First-principles data

Compound	Space group	System	Theory	Density of states N(E) averaged over approximately EF ± 0.4 eV [states/eV per atom]
RhTa5	P4/mmm	Nb_Ta (site 2 of 3), 1 in 20	AM05	0.841
Al3LaGe2	P6_3/mmc	Cd_Al (7-fold site), 1 in 18	r2SCAN	0.417